First-principles data

Compound & System & Method & Remark & Result \\
\hline
amorphous SiO2 with 4.1 OH per nm² & surface O atom (bonded to Si, and to Si of the adsorbate; 0.3 Å below the adsorbate-free surface's top heavy atom; one of 2 alike) beside the adsorbed product of the step O-H* + O-SiH(NMe2)2* → (O)2SiH(NMe2)* + HNMe2 (earlier: SiH(NMe2)3 binds at O-H and loses NMe2 as HNMe2), coverage 0.69 per nm² & r2SCAN on r2SCAN+rVV10 geometries & one small patch, and a learned potential made the glass; the surface is metastable, as it has a lower form; the product may have lower forms & ground-state q$_{Bader}$(O) -1.62 e; Bader charge on core-ionised O, counting the hole's positive charge -0.90 e; highest minus lowest initial-state O 1s core-level shift (CLS) among like atoms 0.10 eV \\
a-HfO$_{2}$ functionalized with OH at 6.7 groups/nm² & O atom (bonded to Mo) of intact adsorbed MoOCl4, coverage 0.84 per nm² & r2SCAN on r2SCAN+rVV10 geometries & one small patch, and a learned potential made the glass; at best metastable, as a reacted form is lower; a bond of the surface opens & ground-state q$_{Bader}$(O) -0.73 e \\